Formula, Symmetry, System, Functional, Electron work function [eV]
V3C, Cmcm, "(010) surface, 12.6 Å film", HSE06 hybrid DFT, 4.2